DFT results

formula; space group; functional; average distance from the Sb site to its 3 nearest neighbors [Å]
monoclinic Sb2RuFeO6; Cm; r²SCAN; 2.036
monoclinic Sr2CaMgCu4Sb4; C2/m; r²SCAN; 2.583
monoclinic antimony trioxide (Sb2O3); P21/m; r2SCAN+D3(BJ); 1.988
monoclinic AlSbSe; P21/m; HSE06+D3; 2.765